Formula; Symmetry; Method; Result
Ba2O6RhTa; P6_3/mmc; r2SCAN; "root-mean-square displacement of oxygen along the c axis at 298 K 0.083 Å; root mean square atomic displacement (O, ⊥ c, 298 K) 0.082 Å"
Ca5P8; C2/m; r2SCAN; "upper limit of the phonon spectrum 497 cm⁻¹; highest zone-centre LO frequency 497 cm⁻¹; DOS-weighted average phonon frequency ω_av 236 cm⁻¹; Debye temperature from the mean phonon frequency 452 K; maximum phonon gap 49 cm⁻¹; ZPE 43.8 meV atom⁻¹"
Ga5PtSc3; P-62m; PBEsol+SOC; "intraband plasma frequency Ω_p 2.6 eV; ⟨v_F²⟩^(1/2) 0.42 ×10⁶ m/s; sum of the spin-up and spin-down DOS at the Fermi energy 0.25 per eV per atom; electron–phonon coupling constant λ 0.16; λ_tr 0.17; energy below which phonons contribute 50% of the transport coupling constant λ_tr 22 meV"
Fe2O6W; Pbcn; r²SCAN+U; "lattice vibrational free energy at 50 K 70 meV atom⁻¹; lattice vibrational free energy at 100 K 69 meV atom⁻¹; lattice vibrational free energy at 200 K 61 meV atom⁻¹; lattice vibrational free energy at 298 K 47 meV atom⁻¹; lattice vibrational free energy at 600 K -33 meV atom⁻¹; lattice vibrational free energy at 1000 K -194 meV atom⁻¹"